Simulation summary

orthorhombic Fe3Rh4Zn (space group Pmmm, No. 47) by r2SCAN => mean Bader basin volume (Fe) 10.2 Å³, mean Bader basin volume (Rh) 16.5 Å³, mean Bader basin volume (Zn) 10.7 Å³
triclinic C20H20CuN10O8 (space group P-1, No. 2) by r2SCAN+rVV10 => mean Bader basin volume (Cu) 9.9 Å³, mean Bader basin volume (C) 10.0 Å³, mean Bader basin volume (O) 15.2 Å³, mean Bader basin volume (N) 13.1 Å³, mean Bader basin volume (H) 4.7 Å³